First-principles data

| compound | case | functional | remark | activation barrier from the separately adsorbed reactants [eV] |
|---|---|---|---|---|
| conversion of adsorbed CH3C(O)CHCCH2 and adsorbed oxygen into adsorbed CH3C(O)CHCCH and adsorbed OH on Mo(321) | - | optB88-vdW//rev-vdW-DF2 | the same calculation in rev-vdW-DF2 missed its lab check | 1.26 |
| reaction Ru(PhEt)* + O* → Ru(cyclo[C(CHCH3)CHCHCHCHCH])* + OH* on Ru(0001) | PhEt: ethylbenzene | optB88-vdW//rev-vdW-DF2 | the same calculation in rev-vdW-DF2 missed its lab check; the barrier may be too low, as DFT didn't follow the whole path | 1.42 |
| conversion of adsorbed CH3C(O)CHCHCHCH and adsorbed oxygen into adsorbed CH3C(O)CHCHCHC and adsorbed OH on Rh(211) | - | rev-vdW-DF2 | this method missed its lab check | 0.61 |
| the reaction CH2CH(CH2)O* + O* → CH2CH(CH)O* + OH* on Ir(211) | - | r2SCAN+rVV10//rev-vdW-DF2 | the same calculation in rev-vdW-DF2 missed its lab check | 1.73 |